{"compound": "Ba₂InAlSe₅", "space_group": "Cmc2₁", "method": "r²SCAN+rVV10 shifted to the HSE06 gap", "zero-frequency electronic refractive index": 2.47, "optical dielectric constant": 6.08, "n at 589 nm": 2.70, "Δn (long-wavelength limit)": 0.072, "Δn(589 nm)": 0.073, "threshold energy for direct absorption of 1 per micrometer [eV]": 2.21}